Task: estimate the TASK result for a Pd-on-Ag substitution in chalcopyrite silver aluminum selenide (1 in every 10 substituted).
Answer: calculated E_gap (HOMO-LUMO) 0.742 eV

Task: estimate the LDA result for CdHg5STe5 (Cm).
Answer: calculated E_gap (HOMO-LUMO) 0.000 eV

Q: What does HSE06 give for a neutral Sn vacancy in SnGe7 (P-4m2) (supercell of 32 atoms)?
A: The calculated E_gap (HOMO-LUMO) is 0.000 eV.

Q: What does PBEsol give for a neutral Mo vacancy in La2MoO6 (P2_1/c) (supercell of 36 atoms)?
A: The calculated E_gap (HOMO-LUMO) is 0.209 eV.

Q: What does AM05 give for a W-on-Ag substitution in silver aluminate (P6_3/mmc) (1 in every 8 substituted)?
A: The calculated E_gap (HOMO-LUMO) is 0.000 eV.

Task: estimate the optB88-vdW result for a Ta-on-vanadium substitution in Mg3VO4 (Cmmm) (1 in every 4 substituted).
Answer: calculated E_gap (HOMO-LUMO) 0.000 eV

Task: estimate the TPSSh result for a neutral P vacancy (site 1 of 2) in K2P3 (Fddd) (supercell of 40 atoms).
Answer: calculated E_gap (HOMO-LUMO) 0.864 eV, net spin magnetic moment per cell 1 Bohr magnetons and maximum spin magnetic moment on a single atom 0.150 Bohr magnetons

Task: estimate the r2SCAN+D3(BJ) result for Pb substituting for In (site 2 of 5) in In5GaSe6 (P3m1) (1 in 20) (remark: doubtful: the moment doesn't fit the electron count, so bands are partly filled on this k-mesh).
Answer: calculated E_gap (HOMO-LUMO) 0.000 eV

Task: estimate the HISS result for a S-on-Cl substitution in Rb3LaCl6 (R-3) (1 in every 18 substituted).
Answer: calculated E_gap (HOMO-LUMO) 2.769 eV, net spin magnetic moment per cell 1 Bohr magnetons and maximum spin magnetic moment on a single atom 0.791 Bohr magnetons

Task: estimate the r²SCAN result for a neutral Zn vacancy in Hg3ZnTe4 (Amm2) (32-atom cell).
Answer: calculated E_gap (HOMO-LUMO) 0.000 eV and calculated maximum bandgap in the neighbourhood of the Fermi energy 0.258 eV

Q: What does mTASK give for a S-on-As substitution in arsenic telluride (P-1) (1 in every 14 substituted)?
A: The calculated E_gap (HOMO-LUMO) is 0.000 eV.

Q: What does DD-RSH-CAM give for a Te-on-Zn substitution in wurtzite zinc oxide (dopant: Te, 12.5%)?
A: The calculated E_gap (HOMO-LUMO) is 2.678 eV.